{"compound": "gas-phase dissociative ionization e⁻ + Si(NMe2)2(OiPr) → Si(NMe2)2⁺ + OiPr + 2 e⁻", "method": "r2SCAN-D4//ωB97X-D3(BJ)", "remark": "not checked against measurements", "0 K thermochemical limit for the reaction [eV]": 10.27}
{"compound": "reaction CoCl2(AsH3)(g) + e⁻ → CoCl(AsH3)(g) + Cl⁻(g)", "method": "r2SCAN-D4//ωB97X-D3(BJ)", "remark": "not checked against measurements", "0 K thermochemical limit for the reaction [eV]": -0.01}